Computed values

1. LiInO2 (space group I41/amd), +2.4% biaxial strain in the (001) plane, other dimensions held: DFT-PBEsol wavenumber of the lowest-lying optical phonon at the Brillouin zone centre (negative if imaginary) 125.2 cm^-1, average high-frequency dielectric constant 4.539, polarization-averaged long-wavelength refractive index 2.130, birefringence (n_e − n_o) -0.017
2. copper aluminum telluride CuAlTe2 (space group R-3m): DFT-PBE (remark: without LO-TO splitting) highest phonon wavenumber at q = 0 (without LO–TO splitting) 257 cm^-1